First-principles data

According to DFT (PBEsol), Pb2Cu2ScCa [No. 164] has a density of states within about 0.2 eV of the Fermi level of 0.474 states/eV per atom.

According to hybrid DFT (HSE06), CaMg6Sc [P-6m2] (on the lattice of CaMg6Y) has a density of states within about 0.2 eV of the Fermi level of 0.662 states/eV per atom.

At the HSE12s level, TaGe [No. 109] shows a density of states within about 0.2 eV of the Fermi level of 0.717 states/eV per atom and a mean Fermi velocity of 2.606 10⁵ m/s.

At the BEEF-vdW level, anti-CdI2-type Ti2O [No. 164] shows a volume of 12.4 Å³ per atom.

According to HISS, TiSn [P63/mmc] has a volume of 21.9 Å³ per atom.

At the PET-OMat-S (machine-learned potential) level, Ga2In3N5 [No. 160] shows an energy of formation of -0.12 eV per atom.

At the hybrid DFT (HSE06) level, MoKCs2BrF5 [No. 107] (under biaxial strain of -1.5% in the (001) plane) shows a largest spin moment on one atom of 1.978 μB, an energy relative to the unstrained cell of 1.005 meV/atom and a mean in-plane stress, positive in tension of -0.382 GPa.

At the PET-OMat-S (machine-learned potential) level, Tl2Zn5S8 [No. 119] shows a bulk modulus of 48 GPa.

According to DFT (PBEsol), InNi2Au3 [No. 187] (remark: without LO-TO splitting) has a top optical phonon of 251 cm⁻¹.

According to DFT (r2SCAN), RaNa4P2 [No. 166] (-2% [1-100] uniaxial strain) has a lowest optical phonon at the zone centre (negative if imaginary) of 55.27 cm⁻¹.

According to DFT (r2SCAN), PbSn3Cs4Sb4 [No. 156] has a hole mass (harmonic mean over directions) of 0.245 m_e, a highest zone-centre vibration of the computed cell of 160.4 cm⁻¹ and an energy of mixing from CsSnSb and CsPbSb in the P3m1 structure of 0.704 meV/atom.

At the DD-r2SCANH level, HgCaO2 [No. 166] (+4.5% strain along [11-20], no Poisson relaxation) shows a calculated smallest direct gap of 5.337 eV.

According to evGW0@r2SCAN, Zn2Si2PAs3 [No. 5] (under biaxial strain of +2% in the (001) plane) has a calculated band gap of 1.67 eV.

According to SCAN, Cu4ZrIn [No. 216] has a density of states within about 0.2 eV of the Fermi level of 0.562 states/eV per atom.

According to DFT (r2SCAN), TaSi [No. 62] (-1% [001] uniaxial strain) has a longest distance from Ta to its first shell of neighbours of 2.680 Å and a mean transverse strain of 0.319 %.

According to DFT (LDA), InGaTe2I2 [P1] has a volume of 35.1 Å³ per atom.